Simulation summary

* C₅H₃N₃ [P2₁2₁2₁, no. 19]: r²SCAN+rVV10 maximum phonon wavenumber 3231 1/cm, average phonon wavenumber 1013 1/cm, Debye temperature from the mean phonon frequency 1943 K, maximum phonon gap 864 1/cm, ZPE 188.4 meV/atom, constant-volume specific heat capacity at 298 K 1.08 J g⁻¹ K⁻¹
* CuSe₂Br [P2₁/c, no. 14]: r²SCAN+rVV10 maximum phonon wavenumber 278 1/cm, average phonon wavenumber 133 1/cm, Debye temperature from the mean phonon frequency 255 K, maximum phonon gap 46 1/cm, ZPE 24.7 meV/atom, constant-volume specific heat capacity at 298 K 0.317 J g⁻¹ K⁻¹